According to DFT (r2SCAN), ordered In0.5Ga0.5As [Amm2] has an effective mass of electrons of 0.03 mₑ.

According to PBE+D3(BJ), B4P3N [P63mc] has an effective mass of electrons of 0.39 mₑ.

According to DFT (PBEsol), Zr3GeSi2N8 [Pm] has an effective mass of electrons of 0.45 mₑ.

According to DFT (PBE), Lu2InSbO6 [R3] has an effective mass of electrons of 1.38 mₑ.

According to DFT (PBE), PbCd5Se2S3Te [Cm] has an effective mass of electrons of 0.30 mₑ.

At the SCAN level, Ba2MoWO8 [I-4] (remark: doubtful) shows an effective mass of electrons of 2.03 mₑ.

At the DFT (PBE) level, ordered Ge1.5Sn1.5N4 [P-6] shows an effective mass of electrons of 0.15 mₑ.

According to PBE+D3(BJ), a 2D sheet of As2S3 [P-1] (number of layers: 1) has an effective mass of electrons of 1.50 mₑ.

At the DFT (r2SCAN) level, sinoite (Si2N2O) shows an effective mass of electrons of 0.46 mₑ.

According to PBEsol+D3, PbSnI4 [P2/m] has an effective mass of electrons of 0.30 mₑ.

At the DFT (PBE) level, Na3AgI4 [P-43m] shows an effective mass of electrons of 0.33 mₑ.

At the DFT (PBE) level, Na4TlCl4Br [R-3m] shows an effective mass of electrons of 1.07 mₑ.

At the DFT (PBE) level, HfTi3S2O6 [C2/m] (remark: doubtful) shows an effective mass of electrons of 0.32 mₑ.

At the DFT (PBEsol) level, Cs6ZnSe4 [P63mc] shows an effective mass of electrons of 0.27 mₑ.

According to optB88-vdW, Hf3ZrN4Cl4 [Cm] has an effective mass of electrons of 0.92 mₑ.

At the DFT (PBEsol) level, a 2D sheet of Pb3Bi2Sb4Te12 shows an effective mass of electrons of 0.09 mₑ.

According to WC, B-Nb2O5 has an effective mass of electrons of 1.18 mₑ. Measurements on Nb2O5 (α) find an electron mass of 4 m_e (oxygen-deficient, n-type, Seebeck effect).

At the DFT-LDA level, ordered Ga0.2Al0.8P [Imm2] (remark: doubtful) shows an effective mass of electrons of 0.32 mₑ.

At the DFT (PBE) level, Cu2ScInW4O16 [C2] (remark: doubtful) shows an effective mass of electrons of 2.71 mₑ.

At the DFT (PBEsol) level, KYSO [P2/m] shows an effective mass of electrons of 0.49 mₑ.

At the DFT-LDA level, CsRbSnBr4Cl2 [I-4m2] shows an effective mass of electrons of 0.30 mₑ.

At the DFT (PBE) level, InGaScAlO6 [R3] shows an effective mass of electrons of 0.34 mₑ.

According to vdW-DF-cx, Hf2SnSiO8 [Pmm2] has an effective mass of electrons of 1.09 mₑ.

At the rev-vdW-DF2 level, a 2D sheet of SnZrF6 [P2/c] (number of layers: 1) (remark: doubtful) shows an effective mass of electrons of 1.83 mₑ.